DFT results

tripod kagome Gd₃Mg₂Sb₃O₁₄
functional: r2SCAN
conduction-band effective mass: 0.42 m0

La₃CuAl₃Ge₂ (space group P6̄2m)
functional: r2SCAN
La 5d projected DOS at the Fermi level (states/eV per La atom): 0.66
La 4f projected DOS at the Fermi level (states/eV per La atom): 0.076
Cu 3d projected DOS at the Fermi level (states/eV per Cu atom): 0.19
Al 3p projected DOS at the Fermi level (states/eV per Al atom): 0.28
Ge 4s projected DOS at the Fermi level (states/eV per Ge atom): 0.017
Ge 4p projected DOS at the Fermi level (states/eV per Ge atom): 0.33

ScZrTiAl (space group P4/nmm)
functional: r2SCAN
Sc 3d PDOS per atom integrated over occupied states: 1.9
occupied Sc 3d band center relative to the Fermi level: -1.14 eV
Zr 4d PDOS per atom integrated over occupied states: 3.3
occupied Zr 4d band center relative to the Fermi level: -1.40 eV
Ti 3d PDOS per atom integrated over occupied states: 2.9
occupied Ti 3d band center relative to the Fermi level: -1.19 eV

La₆P₅Se (space group C2/m)
functional: r²SCAN+rVV10
cell volume per atom: 28 A^3/atom

CuMgO₂ (space group Cmme)
functional: r2SCAN
⟨μ_spin(Cu)⟩ including induced moments: 0.75 Bohr magnetons

Zr₂IrPt (space group Amm2)
functional: r2SCAN
nearest-neighbour bond length d(Zr–Ir): 2.70 Å
nearest-neighbour bond length d(Zr–Pt): 2.77 Å

TiCu₅Zn₄ (space group P4/mmm)
functional: r2SCAN
DOS at EF: 0.36 per eV per atom

Ba4SrZn (space group P4/mmm)
functional: r2SCAN
DOS at EF: 0.62 per eV per atom

CrNiRuRh (space group Pmmm)
functional: r2SCAN
imaginary dielectric function ε2 (interband only) at 3 eV: 25
imaginary dielectric function ε2 (interband only) at 5 eV: 5.8

K₂Mn₂(P₂O₇)F₂ (space group Pbcn)
functional: r²SCAN+U
K 3p PDOS per atom integrated over occupied states: 6.0
barycentre of the filled part of the K 3p band referenced to the valence band edge Ev: -12.64 eV
Mn 3d PDOS per atom integrated over occupied states: 5.2
barycentre of the filled part of the Mn 3d band referenced to the valence band edge Ev: -2.07 eV
P 3p PDOS per atom integrated over occupied states: 1.1
barycentre of the filled part of the P 3p band referenced to the valence band edge Ev: -6.49 eV

Ag4Co2F9 (space group C2/c)
functional: r²SCAN+U
magnetic moment at the Co site: 2.75 Bohr magnetons

CoPd2Se2 (space group Ibam)
functional: r²SCAN+SOC
magnetic anisotropy energy density: 0.25 MJ/m³
MAE: 0.12 meV per magnetic atom

Bi₃(Se₂O₅)(SeO₃)₃F (space group P2₁)
functional: r2SCAN
hole effective mass at 2° from the a axis: 3.0 m0
b-axis hole effective mass: 26 m0
hole effective mass at 2° from the normal to the ab plane: 49 m0

RbEr2Cu3S5 (space group Cmcm)
functional: r2SCAN
electron effective mass me* along the a direction: 0.30 m0
effective mass of electrons along the crystallographic c axis: 1.8 m0
electron effective mass along the b axis: 1.8 m0

GdIrSi (space group Pnma)
functional: r2SCAN
ρλ product along the least favorable axis: 33.8 ×10⁻¹⁶ Ω m²
current spin polarization: 26 %

Ag₂PuBr₈ (space group C2/m)
functional: r²SCAN+rVV10
me* (5° from [001]): 4.2 m0